1. Sc2InPuO8 (space group Cmmm): r²SCAN+U principal EFG component Vzz at the Sc site -2.62 ×10²¹ V/m², asymmetry parameter of the electric field gradient at Sc 0.17, size of the Sc NMR quadrupolar coupling CQ 13.9 MHz, maximum scandium nuclear quadrupole resonance (NQR) frequency 2.97 MHz, principal EFG component Vzz at the In site -17.7 ×10²¹ V/m², asymmetry parameter of the electric field gradient at In 0.55
2. Ni5Ga2Si (space group I4/mmm): r2SCAN volume 11 Å3/atom
3. YbRh2 (space group Fd-3m): r2SCAN minimum Rh–Rh interatomic distance 2.64 angstrom, Yb–Rh nearest-neighbor distance 3.09 angstrom
4. Ba4Cu2Sc2O9 (space group Fmmm): r²SCAN+U average Bader charge of Ba 1.54 e, average Bader charge of Cu 0.87 e, average Bader charge of Sc 2.07 e, average Bader charge of O -1.34 e